Q: What does PBEsol give for Ca5Pb4Al in P4/mmm?
A: The density of states N(E) averaged over approximately EF ± 0.2 eV is 0.394 states/eV per atom, the GH is 16.86 GPa, the E_VRH is 44.16 GPa, the C11 is 53.55 GPa, the C12 is 27.24 GPa and the C13 is 34.08 GPa.

Q: What does HISS give for the Ta-W-Mo compound Ta₅W₄Mo in P4/mmm, tetragonal?
A: The calculated VBM–CBM gap is 0.00 eV.

Task: estimate the HSE06+D3 result for C₈H₆Br₄ in P1̄, triclinic.
Answer: distance from carbon to the furthest atom in its first coordination sphere 1.483 Å

Task: estimate the r2SCAN result for Sr₂PdLiAs₂ (strontium palladium lithium arsenide) in P6̄m2, hexagonal (+1% strain along [010], no Poisson relaxation).
Answer: calculated VBM–CBM gap 0.00 eV

Q: What does AM05 give for Pb₃ZrTiSnO₉ in Cm, monoclinic (-1.5% biaxial (010) strain at constant perpendicular cell length)?
A: The directionally averaged hole effective mass (harmonic mean) is 0.654 m_e.

Task: estimate the MS-PBEl result for Zr3MoCN3 in P4/mmm.
Answer: atomic volume 11.8 A^3/atom

Task: estimate the r2SCAN result for Bi₂RuAlO₆ (bismuth ruthenium aluminum oxide) in R3̄m, rhombohedral.
Answer: density ρ 8.864 g/cc, mean NN distance 1.999 Å, lattice parameter a 5.406 Å, unit cell dimension c 14.26 Å and average nearest-neighbor distance at the 6-coordinate Al site 1.900 Å

Task: estimate the PBEsol+DMFT result for the Mo-Ga compound MoGa in Pnma, orthorhombic.
Answer: largest lasting magnetic moment of any d shell in the paramagnetic regime 0.341 μB, largest instantaneous d-shell magnetic moment 1.830 μB and effective mass enhancement 1.320